First-principles data

Task: estimate the DFT-r2SCAN result for WNb₆ (C2/m).
Answer: mean Nb–neighbor distance (8 nearest neighbors) 2.847 Å

Task: estimate the DFT-PBEsol result for VNb₂Ta₄ (P2₁/m).
Answer: mean Nb–neighbor distance (8 nearest neighbors) 2.804 Å and mean V–neighbor distance (8 nearest neighbors) 2.777 Å

Task: estimate the DFT-r2SCAN result for Mo₁₀Nb₃TaTi₂ (Pmmm).
Answer: mean Nb–neighbor distance (8 nearest neighbors) 2.758 Å

Q: What does DFT-r2SCAN give for Ru₃VNb₄ (Cmmm)?
A: The mean Nb–neighbor distance (8 nearest neighbors) is 2.731 Å.

Q: What does DFT-r2SCAN give for FeNb₅ (C2/m)?
A: The mean Nb–neighbor distance (8 nearest neighbors) is 2.814 Å.

Q: What does DFT-r2SCAN give for W₁₃NbTa₂ (Amm2)?
A: The mean Nb–neighbor distance (8 nearest neighbors) is 2.776 Å.

Q: What does DFT-r2SCAN give for AlWNb₄ (C2/m)?
A: The mean Nb–neighbor distance (8 nearest neighbors) is 2.837 Å.

Task: estimate the DFT-r2SCAN result for ordered Ta₀.₅Nb₂.₅Te₄ (Pm).
Answer: mean Nb–neighbor distance (8 nearest neighbors) 2.891 Å and mean Ta–neighbor distance (8 nearest neighbors) 2.884 Å